Compound & System & Theory & Remark & Portion of the band attributable to the stated motion [%] \\
\hline
amorphous SiO₂ with 4.1 OH/nm² & band of the twist of CH2 bonded to C and N (mixed with the rock of CH3 bonded to C; 3 modes per cell) at the reacting site after the step O-H* + Hf(NEtMe)4 → O-Hf(NEtMe)3* + HNEtMe, 1.5 nm² surface cell & r2SCAN+rVV10 & one small patch, and a learned potential made the glass; the product may have lower forms & 64 \\